DFT results

Fe2TlP (space group Pnma) by GGA-PBE -> E_form 0.10 eV per atom
hexagonal YAgGe (space group P-62m) by GGA-PBEsol (remark: doubtful: the k-mesh, or the interpolation on it, may be too coarse) -> density of states within about 0.2 eV of the Fermi energy 0.144 states/eV per atom
NiAs-type MoN (space group P63/mmc) by optB88-vdW -> density of states within about 0.2 eV of the Fermi energy 0.475 states/eV per atom, mean Fermi velocity ⟨vF⟩ 6.971 10⁵ m/s
Pt5Al3 (space group Pbam) by PET-OMat-S (machine-learned potential) -> volume per atom 14.8 Å³/atom
KLaNBr (space group R3m) by GGA-PBEsol -> E_form -1.42 eV per atom
orthorhombic ZrHfSiGe (space group Pmm2) by PET-OMat-S (machine-learned potential) (remark: without LO-TO splitting) -> ω_max(Γ) 332 cm⁻¹
Be12Co (space group I4/mmm) by GGA-PBE -> density of states within about 0.4 eV of the Fermi energy 0.164 states/eV per atom
delafossite PdCoO2 (space group R-3m), uniaxial [11-20] strain of -1.5% by PET-OMat-S (machine-learned potential) -> strain-induced change in total energy 1.801 meV atom⁻¹, uniaxial stress (tension positive) -3.587 GPa
cubic HfNiGe (space group F-43m) by GGA-PBE -> C44 85.52 GPa, Hill-averaged Poisson ratio 0.260, longitudinal sound velocity vl (polycrystalline) 4.979 km s⁻¹, transverse elastic wave velocity in the polycrystal 2.837 km s⁻¹, ΘD (elastic) 366.1 K
W3MoSi8 (space group C2/m), -0.75% uniaxial strain along [010] by GGA-PBE -> density of states within about 0.4 eV of the Fermi energy 0.131 states/eV per atom
anti-CdI2-type Ag2O, uniaxial [11-20] strain of -2% by GGA-PBE -> N(EF) 0.710 states/eV per atom, mean Fermi velocity ⟨vF⟩ 3.437 10⁵ m/s, strain-induced change in total energy 0.982 meV atom⁻¹, uniaxial stress (tension positive) -0.982 GPa
monoclinic Hg4SSe3 (space group Cm) by Stillinger-Weber (force field) -> bulk modulus B0 55 GPa